First-principles data

K2Te3 [Pnma], Cs substituting for K, 1 in 24 by PET-OMAD-S (machine-learned potential) (remark: doubtful: it relaxed to a cell whose proportions differ from the given one's by over 8%) -> substitution energy -0.04 eV
Sc3IrO6 [R-3], Y_Sc defect, substitution level 1/12 by r²SCAN -> substitution energy 0.10 eV
ScInGaN3 [Cc], Cd_Sc defect, substitution level 1/6 by BLYP (remark: doubtful: it includes the strain energy of another functional's geometry) -> substitution energy 5.94 eV
alpha-Ti3C2Si, Be_Si defect, substitution level 1/8 by GGA-PBEsol -> substitution energy 1.60 eV